formula & symmetry & case & functional & semilocal electron affinity χ = E$_{vac}$ − E$_{C}$ [eV] & IE (semilocal DFT) [eV] \\
\hline
Cu2BeSnTe4 & Pc & (010) surface & r2SCAN+rVV10 & 4.48 & 4.72 \\